DFT results

Q: What does PBEsol give for orthorhombic perovskite RbNbO₃?
A: The mean electronic relative permittivity is 5.381 and the long-wavelength refractive index (mean over directions) is 2.320.

Q: What does PBEsol give for Sb₃AlAs₄ (Pmm2) (lattice fixed to that of In₃AlAs₄)?
A: The density of states within about 0.2 eV of the Fermi level is 0.409 states/eV per atom.

Q: What does PBE+D3(BJ) give for titanium platinum sulfide (TiPtS₄) (P2/m)?
A: The volume is 18 Å³ per atom.

Task: estimate the PBE0@PBE result for AlB5N4P2 (Cm) (at 2 GPa).
Answer: computed smallest direct gap 3.043 eV

Q: What does PBE give for titanium niobium aluminum carbide (Ti₃Nb₃Al₂C₄) (P3m1) (uniaxial strain ε = +1% along [112̄0])?
A: The density of states within about 0.4 eV of the Fermi level is 0.323 states/eV per atom.

Q: What does r²SCAN+D3(BJ) give for Ru₃Pd₂Ge₂Si₃ (Cmmm) (at p = 4.5 GPa)?
A: The volume is 13 Å³ per atom.

Task: estimate the PBEsol result for ScAl4BN6 (P3m1).
Answer: hole mass (harmonic mean over directions) 1.068 m_e

Q: What does PBE give for the Zr-Al compound Zr₄Al₃ (P6/mmm) (ε_biax = +1.2% in the (0001) plane)?
A: The density of states within about 0.2 eV of the Fermi level is 0.504 states/eV per atom, the energy relative to the unstrained cell is 3.672 meV/atom and the mean in-plane stress, positive in tension is 2.654 GPa.

Q: What does revPBE+D3(BJ) give for ordered Mg₀.₂₅Cd₀.₇₅S₀.₅Se₀.₅ (Amm2) (ε_biax = -2.4% in the (010) plane)?
A: The mean electron mass is 0.14 electron masses.

Task: estimate the PBEsol result for the Y-Ni-Pb compound YNiPb₃ (Cmmm).
Answer: volume 25 Å³ per atom

Q: What does rev-vdW-DF2 give for lead bismuth tantalum oxide (Pb₂BiTaO₆) (Pmm2)?
A: The volume is 17 Å³ per atom.

Q: What does SevenNet-l3i5 (machine-learned potential) give for rubidium lanthanum zirconium oxide (RbLaZr₂O₆) (P4/mmm)?
A: The elastic constant C44 is 63.48 GPa, the Poisson's ratio (Hill average) is 0.279, the longitudinal speed of sound in a polycrystal is 6.766 km/s, the transverse speed of sound in a polycrystal is 3.747 km/s and the elastic Debye temperature is 506.9 K.